Crystal, Symmetry, Theory, Remark, Magnetic moment per atom [μB per atom]
TiF (titanium monofluoride), "Fm-3m, cubic", DFT-r2SCAN, -, 0.00
Ca3InO, Pm-3m, DFT-r2SCAN, the magnetic order is undecided, 0.06
CuNi3O6, "Cmmm, orthorhombic", DFT-r2SCAN, -, 0.10
CuCdIn4, "P4/mcc, tetragonal", r2SCAN+rVV10, -, 0.00
Bi3SbS6, Pmc21, r2SCAN+rVV10, -, 0.00
RbBa7Ta16O48, P-31m, r2SCANh, -, 0.00
Sc2Mn3Ir, "C2/m, monoclinic", DFT-r2SCAN, -, 0.38
Ca3NCl3, "I4132, cubic", DFT-r2SCAN, -, 0.00
NaCa3Al5SiO13, "P1, triclinic", DFT-r2SCAN, -, 0.00
Zn7Sb2O12, "C2/c, monoclinic", DFT-r2SCAN, -, 0.00
NiOsSb6, "C2/m, monoclinic", DFT-PBEsol, -, 0.00
TiAuAl2, "P4/mmm, tetragonal", r2SCAN+rVV10, -, 0.00